Calculated properties

SrCu₂GeSe₄ (Ama2) was studied in r²SCAN, where its electron effective mass for density of states calculations equals 0.965 m0, its minimum directional electron effective mass equals 0.428 m0, its largest principal value of the conduction-band effective mass tensor equals 1.173 m0, its energy separation to the next conduction band at the CBM equals 0.74 eV, its m*_DOS,h equals 1.81 m0 and its hole effective mass in the lightest direction equals 0.439 m0.
Within r²SCAN+rVV10, AgIn₂Te₃I (P1) is found to have an electron effective mass for density of states calculations of 0.19 m0, a minimum directional electron effective mass of 0.15 m0, a largest principal value of the conduction-band effective mass tensor of 0.29 m0, an energy separation to the next conduction band at the CBM of 0.78 eV, a m*_DOS,h of 1.28 m0 and a hole effective mass in the lightest direction of 0.25 m0.
Within r²SCAN, spinel zinc thioaluminate is found to have an electron effective mass for density of states calculations of 0.90 m0, a minimum directional electron effective mass of 0.44 m0, a largest principal value of the conduction-band effective mass tensor of 0.44 m0, an energy separation to the next conduction band at the CBM of 0.00 eV, a m*_DOS,h of 5.65 m0 and a hole effective mass in the lightest direction of 0.75 m0.
Zn₂TeI₂ (I4̄m2) was studied in r²SCAN+rVV10, where its electron effective mass for density of states calculations equals 0.22 m0, its minimum directional electron effective mass equals 0.21 m0, its largest principal value of the conduction-band effective mass tensor equals 0.24 m0, its energy separation to the next conduction band at the CBM equals 1.11 eV, its m*_DOS,h equals 2.19 m0 and its hole effective mass in the lightest direction equals 0.66 m0.
Within r²SCAN+rVV10, defect chalcopyrite mercury gallium selenide is found to have an electron effective mass for density of states calculations of 0.15 m0, a minimum directional electron effective mass of 0.13 m0, a largest principal value of the conduction-band effective mass tensor of 0.22 m0, an energy separation to the next conduction band at the CBM of 1.63 eV, a m*_DOS,h of 1.34 m0 and a hole effective mass in the lightest direction of 0.69 m0.
Li2ZrN2 (P-3m1) was studied in r²SCAN, where its electron effective mass for density of states calculations equals 2.79 m0, its minimum directional electron effective mass equals 0.58 m0, its largest principal value of the conduction-band effective mass tensor equals 5.10 m0, its energy separation to the next conduction band at the CBM equals 3.15 eV, its m*_DOS,h equals 1.41 m0 and its hole effective mass in the lightest direction equals 0.44 m0.
Within r²SCAN, Li₂GeO₃ (lithium metagermanate) (Cmc2₁) is found to have an electron effective mass for density of states calculations of 0.54 m0, a minimum directional electron effective mass of 0.48 m0, a largest principal value of the conduction-band effective mass tensor of 0.59 m0, an energy separation to the next conduction band at the CBM of 3.44 eV, a m*_DOS,h of 7.58 m0 and a hole effective mass in the lightest direction of 2.86 m0.
Within r²SCAN+D4, 2H-cadmium(II) iodide is found to have an electron effective mass for density of states calculations of 2.06 m0, a closest approach in energy of the next band to the lowest conduction band in the vicinity of the CBM of 2.60 eV, a minimum directional electron effective mass of 0.44 m0, a largest principal value of the conduction-band effective mass tensor of 1.29 m0, an energy separation to the next conduction band at the CBM of 2.81 eV and a m*_DOS,h of 5.24 m0.